DFT results

Formula	Case	Method	Remark	Length of the shortest adsorbate-to-surface F-Al bond [angstrom]
single fluorine atom adsorbed on the clean α-Al$_{2}$O$_{3}$(1$\bar{1}$02) surface	coverage 0.82 per nm²	r2SCAN+rVV10	the gap nearly closes, so it's sensitive to the cell and method	1.67